When a surface Ta atom (bonded to H and 10 Ta; 0.1 Å below the adsorbate-free surface's top heavy atom) beside reacted AlMe3 (split into C2H5Al (on Ta), H (on Ta) and CH3 (on Ta)) on adsorbate-free Ta (110) facet (θ = 0.81 nm⁻²) is calculated with PBEsol ΔSCF on r2SCAN+rVV10 geometries (remark: its lab check passed, but had no case like this; other products may be lower), the BE(Ta 4f7/2) relative to the Fermi edge with single-line experimental calibration is 21.85 eV and the Ta 4f7/2 binding energy shift relative to the substrate peak is 0.28 eV.